crystal & space group & case & functional & mean density of states in a window of roughly ±0.2 eV centred on E_F [states/eV per atom] \\
\hline
YPd₅Si & #123 & - & OFR2 & 0.146 \\
LaCuPb & #186 & in the LaAgPb lattice & DFT-LDA & 0.187 \\